{"compound": "amorphous InGaZnO4 quenched at 3 K/ps", "system": "O atom (bonded to 3 In and 1 Zn at 2.05 to 2.23 Å), quenched sample no. 4, free of defects", "method": "r2SCAN with semicore states", "remark": "such values missed their lab check; a learned potential made the glass", "C_Q(¹⁷O) [MHz]": 2.21}